NaH₂P₃O₆F₆ (Pbcn) / r2SCAN+rVV10 / calculated band gap: 6.5 eV
Sr₃La₂Hf₃O₁₂ (P1) / HSE06 / calculated band gap: 5.3 eV
CsBrCl₂ (Pa3̄) / HSE06 / calculated band gap: 4.0 eV
CsBeIrF₆ (P2₁/m) / HSE06 / calculated band gap: 3.9 eV